Computed values

CH2CHCHCH2* + O* → CH2CHCCH2* + OH* on Rh(111)
functional: harmonic transition-state theory on RPBE//rev-vdW-DF2
log10 of the forward rate coefficient in s⁻¹ per surface site at 200 °C, for unit coverages of the reactants: -1.8
log10 of the forward rate coefficient in s⁻¹ per surface site at 300 °C, for unit coverages of the reactants: 0.8
log10 of the forward rate coefficient in s⁻¹ per surface site at 400 °C, for unit coverages of the reactants: 2.6
300 °C reverse rate constant per site at unit coverages, log10(k/s⁻¹): 3.5

glassy TiSi2O6, reaction Ti-O + H2O → Ti-OH + H-O of one molecule with one Ti-O bond, for one 1.75 Å Ti–O bond chosen for its low-energy transition state, attacked Ti coordinated by 4 O, leaving O by 2 Ti, Ti–O–Ti angle 99°
functional: PBE0-D3(BJ) on r²SCAN+rVV10 geometries
remark: a learned potential made the glass; the attacked bond doesn't fully break
computed E_g (Γ point, TS): 5.88 eV
computed Γ-point band gap of the product supercell: 5.69 eV

the gas-phase reaction Al(OEt)3 → AlH(OEt)2 + MeCHO
functional: r²SCAN-D4//PBE0-D3(BJ)
remark: not checked against measurements; the saddle lies below the separated products
one-step activation enthalpy at 298 K: 149.6 kJ mol⁻¹

N(CH3)2 adsorbed on Mo(321), supercell area of 1.11 nm²
functional: optB88-vdW//rev-vdW-DF2
adlayer formation energy per adsorbate at 6.3 nm⁻², from CH4(g), NH3(g) and H2(g): 0.93 eV